First-principles data

According to DFT (PBEsol), Sn substituting for Rh at the Σ3 (111)[1-10] symmetric tilt grain boundary in CsCl-type RhAl (one solute atom per 0.61 nm²) (remark: not checked against measurements; the solute relaxes over 1 Å off that site) has a solute segregation energy to the energetically preferred site from a substitutional site in bulk RhAl (negative if bound) of -2.45 eV.